PBE run on manganese metagermanate (R3c), (0001) biaxial strain, ε_∥ = -3.6%, ε_⊥ = 0 finished: average distance from each atom to its closest neighbor = 1.900 Å, shortest O nearest-neighbour distance = 1.869 Å, longest center-to-vertex distance in the O coordination polyhedron = 2.281 Å
PBEsol run on elpasolite dipotassium sodium hexafluoroaluminate, (110) biaxial strain, ε_∥ = +3%, ε_⊥ = 0 finished: average distance from each atom to its closest neighbor = 2.088 Å, shortest K nearest-neighbour distance = 2.880 Å, longest center-to-vertex distance in the K coordination polyhedron = 2.973 Å
PBE run on NbHf₂SiO₈ (Cmm2), lattice parameters set to Hf₂TiSiO₈ values finished: average distance from each atom to its closest neighbor = 1.907 Å, average of the 6 shortest interatomic distances from the Nb site = 2.034 Å
PBE+D3(BJ) run on NbYSe₄ (P-6m2), lattice parameters set to ScNbSe₄ values finished: average distance from each atom to its closest neighbor = 2.697 Å, average of the 6 shortest interatomic distances from the Y site = 2.794 Å
PBE+D3(BJ) run on MoTaS₄ (P-3m1), (10-10) biaxial strain, ε_∥ = +1.6%, ε_⊥ = 0 finished: average distance from each atom to its closest neighbor = 2.433 Å, shortest Mo nearest-neighbour distance = 2.416 Å, longest center-to-vertex distance in the Mo coordination polyhedron = 2.429 Å
PBE+D3(BJ) run on Hf₂ZrS₄Se₂ (P3m1), (0001) biaxial strain, ε_∥ = +1%, ε_⊥ = 0 finished: average distance from each atom to its closest neighbor = 2.582 Å, shortest Hf nearest-neighbour distance = 2.545 Å, longest center-to-vertex distance in the Hf coordination polyhedron = 2.679 Å
PBE+D3(BJ) run on TiMoS4 (P-6m2), on the lattice of ZrMoS4 finished: average distance from each atom to its closest neighbor = 2.444 Å, average of the 6 shortest interatomic distances from the Ti site = 2.442 Å
PBE+D3(BJ) run on TiSSe (P63mc), on the lattice of SnSSe finished: average distance from each atom to its closest neighbor = 2.529 Å, average of the 6 shortest interatomic distances from the Ti site = 2.558 Å
PBEsol run on Al₂Zr₄SbP (Pm), (001) biaxial strain, ε_∥ = +3%, ε_⊥ = 0 finished: average distance from each atom to its closest neighbor = 2.729 Å, shortest P nearest-neighbour distance = 2.586 Å, longest center-to-vertex distance in the P coordination polyhedron = 3.031 Å
PBEsol run on GaBiPAs (P3m1), lattice parameters set to InGaPAs values finished: average distance from each atom to its closest neighbor = 2.569 Å, average of the 4 shortest interatomic distances from the Bi site = 2.853 Å
PBEsol run on vanadium(III) chloride, sheet, +1.5% in-plane biaxial strain finished: average distance from each atom to its closest neighbor = 2.358 Å, thickness between the outermost atoms = 2.694 Å, shortest Cl nearest-neighbour distance = 2.358 Å, longest center-to-vertex distance in the Cl coordination polyhedron = 2.358 Å
PBEsol run on Si₃GeSSe₇, sheet finished: average distance from each atom to its closest neighbor = 2.436 Å, thickness between the outermost atoms = 2.996 Å, cell length a = 3.454 Å, b = 12.05 Å, average of the 6 shortest interatomic distances from the Si site = 2.449 Å
PBE run on GeSb2Se4, sheet finished: average distance from each atom to its closest neighbor = 2.791 Å, thickness between the outermost atoms = 10.57 Å, cell length a = 4.017 Å, mean first-shell distance at the Se site = 2.924 Å
PBEsol run on Ti₂PbCaO₆ (P4/mmm), lattice parameters set to CaPbHf₂O₆ values finished: average distance from each atom to its closest neighbor = 2.193 Å, average of the 6 shortest interatomic distances from the Ti site = 2.042 Å
PBEsol run on AlB3N4 (Pm), +1.8% shear strain between [100] and [010] finished: average distance from each atom to its closest neighbor = 1.540 Å, shortest Al nearest-neighbour distance = 1.822 Å, longest center-to-vertex distance in the Al coordination polyhedron = 1.948 Å
PBE run on ordered Si₀.₅Sn₀.₅ (P3m1), (0001) biaxial strain, ε_∥ = -1.5%, ε_⊥ = 0 finished: average distance from each atom to its closest neighbor = 2.533 Å, shortest Sn nearest-neighbour distance = 2.595 Å, longest center-to-vertex distance in the Sn coordination polyhedron = 2.860 Å
rVV10 run on AlB₂N₂As (Cm), lattice parameters set to AlB₂N₂P values finished: average distance from each atom to its closest neighbor = 1.594 Å, average of the 2 shortest interatomic distances from the As site = 1.974 Å
PBEsol run on Sn2As2O7 (P21/c), on the lattice of Sn2P2O7 finished: average distance from each atom to its closest neighbor = 1.768 Å, average of the 4 shortest interatomic distances from the As site = 1.700 Å
PBEsol run on δ1-molybdenum mononitride, (0001) biaxial strain, ε_∥ = +3%, ε_⊥ = 0 finished: average distance from each atom to its closest neighbor = 2.205 Å, shortest N nearest-neighbour distance = 2.205 Å, longest center-to-vertex distance in the N coordination polyhedron = 2.205 Å
PBEsol run on Ru2CuAl (Pmn21), +4.5% biaxial strain in the (001) plane, other dimensions held finished: average distance from each atom to its closest neighbor = 2.632 Å, shortest Cu nearest-neighbour distance = 2.628 Å, longest center-to-vertex distance in the Cu coordination polyhedron = 2.819 Å
PBEsol run on 14H-SiC (P3m1), +3% biaxial strain in the (10-10) plane, other dimensions held finished: average distance from each atom to its closest neighbor = 1.909 Å, shortest Si nearest-neighbour distance = 1.909 Å, longest center-to-vertex distance in the Si coordination polyhedron = 1.949 Å
PBEsol run on iron triantimonide skutterudite, +1.5% [110]/[001] shear strain finished: average distance from each atom to its closest neighbor = 2.509 Å, shortest Sb nearest-neighbour distance = 2.507 Å, longest center-to-vertex distance in the Sb coordination polyhedron = 2.516 Å
PBE run on α-zirconium (P6₃/mmc), +1.12% [0001]/[1-100] shear strain finished: average distance from each atom to its closest neighbor = 3.173 Å, shortest Zr nearest-neighbour distance = 3.173 Å, longest center-to-vertex distance in the Zr coordination polyhedron = 3.233 Å
r²SCAN run on D022 VAl3 (I4/mmm), +3.6% biaxial strain in the (001) plane, other dimensions held finished: average distance from each atom to its closest neighbor = 2.741 Å, shortest Al nearest-neighbour distance = 2.741 Å, longest center-to-vertex distance in the Al coordination polyhedron = 2.828 Å